DFT results

CdMg2S5Zn2 (I-4m2)
functional: DFT-HSE06
calculated band gap: 3.38 eV

monazite-type bismuth arsenate
functional: an optimally tuned hybrid with spin-orbit coupling
calculated band gap: 4.92 eV